## rock-salt NaCl (space group Fm-3m), (110) surface, 11.9 Å film
PBE+D3 results
surface energy per unit area: 0.5 J m⁻²
observed: NaCl (Fm-3m): surface energy 0.3 J/m² (experimental)

## AlGaO3 (space group Cm), substitutional phosphorus on the oxygen site (PO) (next to 1 Al and 2 Ga), doped with 16.7% phosphorus
DFT (PBE) results
computed HOMO-LUMO gap: 0.000 eV

## scandium aluminate (ScAlO3) (space group R3c)
DFT (PBE) results
Debye temperature from elastic constants: 764.5 K

## CN2Ti3 (space group P-3m1)
DFT (PBE) results
average volume per atom: 10 Å³/atom

## β-germanium(IV) nitride (space group P63/m), (0001) face, film thickness 6.2 Å
HSE06@PBE results
ionisation energy: 7.0 eV

## ordered Mg0.5Hg0.5Se0.5Te0.5 (space group R3m)
DFT (PBEsol) results
minimum optical phonon frequency ω_min at the Γ point (imaginary modes negative): 20.20 cm⁻¹

## CFeRuTe (space group Pmn21), nanosheet, 2-layer slab
PBE+D3(BJ) results
average distance from each atom to its closest neighbor: 2.175 Å
z_max − z_min of the atomic positions: 13.92 Å
mean interlayer d-spacing: 8.112 Å

## MnP-type nickel germanide, (100) face, film thickness 10.8 Å
DFT (PBE) results
WF: 4.6 eV

## CuCr2Se4 (space group Fd-3m), neutral Cu vacancy, 28-atom cell, from the pure elements
DFT-LDA results
formation energy: 0.6 eV

## L12 Fe3Pd
PET-OMat-S (machine-learned potential) results
formation energy per atom: 0.1 eV per atom

## AlIn4N2Sb3 (space group R3m), (11-20) face, film thickness 4.1 Å
DFT (PBEsol) results
ionisation energy: 5.0 eV

## tetragonal BiOI (space group P4/nmm), sheet, 3 layers
LAK results
computed energy gap: 2.1 eV
observed: bulk BiOI (P4/nmm): band gap 1.86 eV